Computed values

compound  space group  case  functional  remark  result
Fe3Pt4Cu  P4/mmm  Mn substituting for Fe (site 2 of 2), 8.33% Mn  DFT-PBEsol  -  DOS near E$_F$ (about ±0.4 eV) 0.830 states/eV per atom; spin polarization near E$_F$ -17.85 %; net spin magnetization integrated over the cell 40.21 μB; largest on-site spin moment 3.146 μB
L12 TiRh$_3$  -  antimony dopant on a rhodium site (Sb$_{Rh}$), site fraction 1/24  DFT-r2SCAN  -  substitutional energy -0.75 eV
Ag4TeO5  I4/m  (100) surface, 12.4 Å film  DFT-HSE06  doubtful  theoretical E$_g$^dir 0.239 eV
Ga$_3$NAsSb  Cm, #8  (010)-oriented surface, thickness t = 7.6 Å  DFT-r2SCAN  -  VBM depth below vacuum 5.15 eV
TaRu2Fe  Fm-3m  (110) surface, 6.5 Å film  DFT-PBEsol  -  DOS near E$_F$ (about ±0.2 eV) 0.972 states/eV per atom; spin polarization near E$_F$ -10.85 %; largest on-site spin moment 2.950 μB
Sn$_2$HgBi$_2$  P$\bar{1}$, #2  (001)-oriented surface, thickness t = 5.7 Å  HSE12  doubtful  DOS near E$_F$ (about ±0.2 eV) 0.455 states/eV per atom
AgAlClBr$_3$  P1, #1  -  PET-OMat-S (machine-learned potential)  -  V/N 35.7 Å3/atom
silver antimony ditelluride  P$\bar{3}$m1, #164  neutral antisite silver on the antimony sublattice (Ag$_{Sb}$) (site 2 of 2), 36-atom supercell, elemental reference states  DFT (LDA)  doubtful: it includes the strain energy of another functional's geometry  formation energy 0.10 eV